Computed values

| Formula | Case | Theory | Remark | Result |
|---|---|---|---|---|
| Si at the Σ13(510)[001] symmetric tilt GB in bcc Mo | interstitial, 1.32 solute atoms/nm² | DFT (r2SCAN) | - | shortest Si-Mo distance 2.48 Å; Bader charge of the Si solute -0.73 e; expansion normal to the boundary, relative to the clean one 0.15 Å |
| gaseous MnCl2⁻ | anion of: manganese dichloride | ωB97M-V//ωB97X-D3(BJ) | - | ground-state spin multiplicity 5 |
| gas-phase dissociative electron attachment e⁻ + FeCp(SiH3)(CO) → Fe(SiH3)(CO)⁻ + Cp | - | B2GP-PLYP-D3(BJ)//ωB97X-D3(BJ) | not checked against measurements; the double hybrid and the other functionals disagree; spin-contaminated | thermochemical threshold energy at 0 K 2.75 eV |
| InP(110) slab, initially bare, with H surface coverage of 2.7 atoms per square nanometre | removal of one surface atom as PH3(g), 1.47 nm^2 surface supercell | HSE06//r²SCAN+rVV10 | not checked against measurements; an upper bound | removal energy (at the easiest site found, with any ligands taken from the surface) 1.16 eV |
| the gas-phase dissociative ionization e⁻ + Ti(CF3)Cl3 → TiCl3 + CF3⁺ + 2 e⁻ | - | ωB97M-V//ωB97X-D3(BJ) | not checked against measurements | thermochemical threshold energy at 0 K 10.80 eV |
| bare Si(100), with buckled dimers (p(2×2)) | O atom (bonded to C) of intact adsorbed CO2, coverage 0.85 per nm² | r²SCAN on r²SCAN+rVV10 geometries | less sure, as electrons probably drifted into a level that the hole pulls down | Bader charge of O (with the core hole, counting its charge) -0.67 e; adsorbate's gain of Bader electrons with the core hole (which overstates the charge transfer) 0.45 |
| bare TiN(100) | ordered monolayer of the carboxylic acid C13H26O2 (R-COOH → RCOO* + ½ H2, R = dodecyl), 4.48 molecules per nm², 2 per cell | optB88-vdW on rev-vdW-DF2 geometries | this kind of calculation missed its lab check; such changes were mostly too negative; noisy by about 0.05 eV | change in work function on coating 0.13 eV |
| amorphous HfO$_2$ with 6.7×10¹⁴ OH/cm² | reaction OH* + nPrCOOH → C4H7O2* + H2O (nPrCOOH = butanoic acid), cell footprint 1.19 nm², gas pressure set to 10 Pa | transition-state theory on rev-vdW-DF2//r²SCAN+rVV10 | not checked against measurements; an upper limit; one patch of a glass that a learned potential made; other bonds change too; with estimated vibrations | Arrhenius activation energy of desorption of the gaseous product (250 °C) 0.95 eV; log10 of the rate constant of desorption of the gaseous product in s⁻¹ (250 °C) 7.2 |
| CuHF → CuH + F (gas phase) | - | CCSD(T)//ωB97X-D3(BJ) | not checked against measurements | bond dissociation energy at 0 K 3.32 eV |
| gaseous VO2Cl | name: chlorodioxovanadium | binary-encounter-Bethe (BEB) theory on Hartree-Fock orbitals with an ωB97M-V threshold | not checked against measurements; its ionization threshold is unsure; Hartree-Fock's electronic state may differ from DFT's | total electron-impact ionization cross section at 12 eV 0.0259 Å²; total electron-impact ionization cross section at 15 eV 0.510 Å²; total electron-impact ionization cross section at 20 eV 2.28 Å²; total electron-impact ionization cross section at 30 eV 4.92 Å²; total electron-impact ionization cross section at 50 eV 7.37 Å²; total electron-impact ionization cross section at 70 eV 8.14 Å² |
| the reaction Ru(CH2CHCHCH2)(CO)3* → Ru(CO)3* + CH2CHCHCH2* on Ru(0001) | - | harmonic transition-state theory on r²SCAN+rVV10//rev-vdW-DF2 | the same calculation in rev-vdW-DF2 missed its lab check on barriers | log10 of the forward rate constant in s⁻¹ (200 °C) 9.3; log10 of the forward rate constant in s⁻¹ (300 °C) 10.0; log10 of the forward rate constant in s⁻¹ (400 °C) 10.5; log10 of the backward rate constant in s⁻¹ (300 °C, per site at unit coverages) 8.1; log10 of the reaction probability per collision from the gas (300 °C) 0.0 |
| bare α-Al2O3(0001) | surface Al atom (bonded to 3 O, and to O of the adsorbate; 0.3 Å above the adsorbate-free surface's top heavy atom) beside intact adsorbed MeOH, coverage 0.73 per nm² | HSE06 ΔSCF on r²SCAN+rVV10 geometries | its calibration, in a metal, may not carry over | core-level Al 2p3/2 binding energy (from the vacuum level of the adsorbate-free surface, calibrated to one measured line) 78.57 eV |